Calculated properties

[r2SCAN] Ba2SnGe [#38]: length of lattice vector a = 4.514 Å, lattice parameter b = 5.254 Å, cell parameter along the c axis = 12.34 Å, crystal density = 5.287 g cm⁻³, mean NN distance = 3.193 Å, shortest Ge nearest-neighbour distance = 2.824 Å
[HISS] WIrTiAl [F-43m]: compression modulus = 235 GPa
[PET-MAD-S 1.6+D3(BJ) (machine-learned potential)] Po3Se2S4 [#1]: volume = 27.7 Å3/atom
[MACE-MPA-0 (machine-learned potential)] CdZnO2 [I-42d]: volume = 14.5 Å3/atom
[LDA] CuAl2Se3I [Cm]: orientationally averaged effective hole mass (harmonic average) = 0.949 m0
[SevenNet-0 (machine-learned potential)] Heusler MnRh2Sn: ΔH_f = -0.44 eV atom⁻¹
[vdW-DF2] ZnGa4P4S [R3m], +1.5% biaxial strain in the (11-20) plane: volume = 22.7 Å3/atom
[HSE06] MgCdO2 [#166], +1.6% equibiaxial strain in (0001): calculated E_g (direct) = 3.326 eV